Computed values

formula, space group, case, functional, result, observed
orthorhombic Cs2 Pt3 S2 Se2, #42, +1% biaxial strain parallel to (001), DFT-PBEsol, lattice parameter a 6.574 angstrom; b 11.21 angstrom; lattice constant c 13.55 angstrom; density 7.138 g/cm3; average distance from each atom to its closest neighbor 2.683 angstrom; shortest Pt–neighbor distance in the first coordination shell 2.349 angstrom, -
trigonal In3 Mn5 O14, #157, -, PBE+U, lattice parameter a 9.386 angstrom; lattice constant c 4.042 angstrom, -
tetragonal Al2 La1 O6 Y1, #121, pressure: 1.5 GPa, DFT-r2SCAN, lattice parameter a 5.262 angstrom; lattice constant c 7.539 angstrom; density 6.011 g/cm3; average distance from each atom to its closest neighbor 1.995 angstrom; Y-site bond length averaged over the 4 nearest neighbours 2.345 angstrom, -
orthorhombic Au2 Cu2 In3 Sn1, #25, +2% biaxial strain parallel to (010), DFT-r2SCAN, lattice parameter a 3.784 angstrom; b 4.040 angstrom; lattice constant c 10.34 angstrom; density 10.34 g/cm3; average distance from each atom to its closest neighbor 2.697 angstrom; shortest Cu–neighbor distance in the first coordination shell 2.645 angstrom, -
triclinic Co1 F4 K1 Rb1, #2, -, PBE+U, lattice parameter a 5.896 angstrom; b 5.896 angstrom; lattice constant c 14.24 angstrom, -
HfW3C2, P63/mmc, -2% biaxial strain in the (0001) plane, DFT-PBEsol, lattice parameter a 2.977 angstrom; lattice constant c 20.15 angstrom; density 16.19 g/cm3; average distance from each atom to its closest neighbor 2.254 angstrom; shortest Hf–neighbor distance in the first coordination shell 2.977 angstrom; longest Hf bond length in the first coordination shell 3.050 angstrom, -
trigonal Hf1 S4 Ti1, #164, -2% biaxial strain parallel to (0001), r²SCAN+D3(BJ), lattice parameter a 3.452 angstrom; lattice constant c 11.63 angstrom; density 4.906 g/cm3; average distance from each atom to its closest neighbor 2.463 angstrom; shortest Hf–neighbor distance in the first coordination shell 2.498 angstrom; longest Hf bond length in the first coordination shell 2.498 angstrom, -
orthorhombic Nb1 O1 S5 Ta1 Tl2, #47, pressure: 2 GPa, DFT-PBEsol, lattice parameter a 4.403 angstrom; b 4.805 angstrom; lattice constant c 9.629 angstrom; density 7.000 g/cm3; average distance from each atom to its closest neighbor 2.464 angstrom; shortest O–neighbor distance in the first coordination shell 2.202 angstrom, -
tetragonal Ba1 O9 Sn3 Sr2, #123, -, DFT-PBEsol, lattice parameter a 4.084 angstrom; lattice constant c 12.25 angstrom; density 6.604 g/cm3; average distance from each atom to its closest neighbor 2.205 angstrom, -
NaLaHfSnO6, I-4, +0.8% uniaxial strain along [110], DFT-r2SCAN, lattice parameter a 5.662 angstrom; lattice constant c 8.167 angstrom; density 7.042 g/cm3; average distance from each atom to its closest neighbor 2.148 angstrom; shortest La–neighbor distance in the first coordination shell 2.468 angstrom; longest La bond length in the first coordination shell 2.469 angstrom, -
SrMgFeF6, P-31c, -, PBE+U, lattice parameter a 5.434 angstrom; lattice constant c 10.38 angstrom, -
monoclinic monostrontium ruthenate, #12, -2% biaxial strain parallel to (100), DFT-PBE, lattice parameter a 9.820 angstrom; b 5.499 angstrom; lattice constant c 7.751 angstrom; density 6.025 g/cm3; average distance from each atom to its closest neighbor 2.131 angstrom; shortest Ru–neighbor distance in the first coordination shell 1.940 angstrom, "unstrained SrRuO3 (orthorhombic, Pnma): density 6.484 g/cm³"